DFT results

Crystal, Symmetry, System, Method, Result, lab value
tetragonal strontium tungsten oxide, -, -, the RPA on the bulk modulus (on r²SCAN's orbitals), bulk modulus by the RPA 70 GPa, bulk modulus = 64 GPa
ordered MgGe0.5Si0.5N2, #7, -, DFT-r2SCAN, shear modulus 102 GPa; Young's modulus 256 GPa, -
Sr2BeO3, C2/c, (010) surface, DFT-r2SCAN, surface energy 0.9 J/m2, -
KCrF3, C2/m, -, "PBEsol+DMFT at 600 K, paramagnetic", largest instantaneous local moment along one axis by DMFT 3.96 μB; paramagnet's largest lasting local moment along one axis by DMFT 3.93 μB; gap of the paramagnet by DMFT 3.2 eV, -